Calculated properties

According to rVV10, r-BN (R3m) has a unit-cell edge length a of 2.516 Å, a crystallographic density Dx of 2.285 g cm⁻³ and a mean nearest-neighbour distance of 1.453 Å. As measured, BN (R3m) has a = 2.504, c = 10.01 Å (r-BN) and a density of 2.29 g/cm³ (r-BN).

At the DFT (PBE) level, Nb3W2Mo (P3m1) (-0.8% uniaxial strain along [11-20]) shows a unit-cell edge length a of 4.568 Å, a length of lattice vector c of 5.627 Å, a crystallographic density Dx of 12.19 g cm⁻³, a mean nearest-neighbour distance of 2.781 Å, a minimum distance from W to its nearest neighbors of 2.775 Å and a longest W–X distance (X = first-shell neighbor) of 2.836 Å.

According to DFT (PBE), monoclinic Zn2HfSnN4 (No. 7) (at 16 GPa) has a unit-cell edge length a of 5.306 Å, a lattice parameter b of 6.568 Å, a length of lattice vector c of 5.773 Å, a crystallographic density Dx of 7.989 g cm⁻³, a mean nearest-neighbour distance of 1.999 Å and a minimum distance from Sn to its nearest neighbors of 2.028 Å.

At the DFT (PBEsol) level, tetragonal ordered Hf0.5Zr0.5N (No. 129) shows a unit-cell edge length a of 3.195 Å, a length of lattice vector c of 18.13 Å, a crystallographic density Dx of 10.69 g cm⁻³, a mean nearest-neighbour distance of 2.245 Å, a minimum distance from Zr to its nearest neighbors of 2.259 Å and a longest Zr–X distance (X = first-shell neighbor) of 2.306 Å.

According to DFT (PBEsol), orthorhombic Hf3Zr3Al2N2 (No. 38) (+2.4% biaxial strain in the (100) plane) has a unit-cell edge length a of 8.736 Å, a lattice parameter b of 3.390 Å, a length of lattice vector c of 11.64 Å, a crystallographic density Dx of 8.584 g cm⁻³, a mean nearest-neighbour distance of 2.378 Å and a minimum distance from N to its nearest neighbors of 2.232 Å.

At the DFT (PBE) level, β-Sn3N4 (+0.75% uniaxial strain along [0001]) shows a unit-cell edge length a of 8.920 Å, a length of lattice vector c of 3.498 Å, a crystallographic density Dx of 5.678 g cm⁻³, a mean nearest-neighbour distance of 2.054 Å, a minimum distance from Sn to its nearest neighbors of 2.047 Å and a longest Sn–X distance (X = first-shell neighbor) of 2.078 Å. When unstrained Sn3N4 (γ, spinel, Fd-3m) is measured, the density is 7.42 g/cm³.

At the DFT (PBEsol) level, monoclinic In2GaPAs2 (No. 8) (-2% biaxial strain in the (001) plane) shows a unit-cell edge length a of 13.47 Å, a lattice parameter b of 4.068 Å, a length of lattice vector c of 5.969 Å, a crystallographic density Dx of 5.379 g cm⁻³, a mean nearest-neighbour distance of 2.438 Å and a minimum distance from Ga to its nearest neighbors of 2.332 Å.

According to DFT (PBEsol), monoclinic CdHgZn3Te5 (No. 8) (+1% uniaxial strain along [001]) has a unit-cell edge length a of 22.84 Å, a lattice parameter b of 4.386 Å, a length of lattice vector c of 6.321 Å, a crystallographic density Dx of 6.261 g cm⁻³, a mean nearest-neighbour distance of 2.667 Å and a minimum distance from Hg to its nearest neighbors of 2.806 Å.

According to DFT (PBE), monoclinic WTi3O8 (No. 12) (+0.75% biaxial strain in the (010) plane) has a unit-cell edge length a of 9.511 Å, a lattice parameter b of 5.892 Å, a length of lattice vector c of 4.743 Å, a crystallographic density Dx of 5.691 g cm⁻³, a mean nearest-neighbour distance of 1.976 Å and a minimum distance from Ti to its nearest neighbors of 1.965 Å.

At the DFT (PBE) level, a 2D sheet of HfTaSe4 shows a unit-cell edge length a of 3.620 Å, a lattice parameter b of 6.287 Å, a mean nearest-neighbour distance of 2.630 Å, a geometric thickness (center to center of the outermost atoms) of 3.263 Å, a minimum distance from Se to its nearest neighbors of 2.618 Å and a longest Se–X distance (X = first-shell neighbor) of 2.676 Å.

At the DFT (PBEsol) level, orthorhombic ordered Mg0.75Zn0.25O (No. 47) (-3% uniaxial strain along [100]) shows a unit-cell edge length a of 2.903 Å, a lattice parameter b of 4.266 Å, a length of lattice vector c of 5.995 Å, a crystallographic density Dx of 4.525 g cm⁻³, a mean nearest-neighbour distance of 2.080 Å and a minimum distance from Zn to its nearest neighbors of 2.111 Å.

According to DFT (PBEsol), orthorhombic CdTiH3F3 (No. 47) (-1.2% uniaxial strain along [010]) has a unit-cell edge length a of 3.644 Å, a lattice parameter b of 3.774 Å, a length of lattice vector c of 8.634 Å, a crystallographic density Dx of 3.081 g cm⁻³, a mean nearest-neighbour distance of 1.840 Å and a minimum distance from Cd to its nearest neighbors of 1.822 Å.